Au1 Bi2 Sb2 Sr4 (#12) by r²SCAN+rVV10 -> spectral extent of optical hyperbolicity 0.32 eV, ⟨ε2^inter⟩ (800–2500 nm) 3.6
CsCl-type RbI (Pm-3m) by r²SCAN shifted to the HSE06 gap+SOC -> absorption threshold for vertical transitions at α = 10 μm⁻¹ 5.34 eV, direct optical absorption coefficient α at λ = 589 nm 0.00 per μm, photovoltaic efficiency limit of a 0.5 μm film from direct optical transitions 0.0 %
BaSrO2 (R-3m) by DFT-r2SCAN -> bulk modulus 83 GPa
As1 Hg1 Pb1 Tl1 (#156) by DFT-HSE06 -> calculated SOC-corrected band gap 0.00 eV
Ti5MoPd4 (P4/mmm) by DFT-r2SCAN -> total magnetic moment per atom 0.00 μB per atom
Hf2NiAsP (P63/mmc) by DFT-r2SCAN -> elastic constant C11 294 GPa, elastic constant C12 144 GPa, elastic constant C13 112 GPa, elastic constant C33 201 GPa, elastic constant C44 98.1 GPa
NaCdScF6 (P42nm) by DFT-r2SCAN -> ΔHf -3.39 eV/atom
LaCoAl2 (Cmcm) by DFT-r2SCAN -> elastic constant C11 173 GPa, elastic constant C12 59.6 GPa, elastic constant C13 70.3 GPa, elastic constant C22 72.5 GPa, elastic constant C23 47.9 GPa, elastic constant C33 128 GPa
Al3 Rh4 Zn1 (#47) by DFT-r2SCAN -> modulus of rigidity 114 GPa, E-modulus 290 GPa, ν 0.27, calculated density 8.78 g/cm³, bulk modulus of elasticity 211 GPa, AU 0.03
C10H8BiCl3N2 (#2) by r²SCAN+rVV10 -> principal EFG component Vzz at the Bi site 16.7 ×10²¹ V/m², EFG asymmetry (Bi) 0.55, absolute value of the nuclear quadrupole coupling constant of bismuth 170 MHz, Bi NQR frequency ν_NQR (highest line) 27.7 MHz
Tutton salt Rb2Ni(SeO4)2·6H2O by r²SCAN+U -> Bader partial charge averaged over Rb sites 0.90 e, Bader partial charge averaged over Ni sites 1.42 e, Bader partial charge averaged over H sites 0.64 e, Bader partial charge averaged over Se sites 2.95 e, Bader partial charge averaged over O sites -1.20 e
Ba3 Cu2 Si4 (#12) by DFT-r2SCAN -> ħω_p (intraband, unscreened) 2.78 eV, lowest bare plasma energy over all polarisations 1.60 eV, lowest plasmon frequency 11.12 eV, absorptance averaged over the solar spectrum in the opaque limit 58 %, luminous transmittance of a 10 nm thick film 46 %, spectral extent of optical hyperbolicity 0.00 eV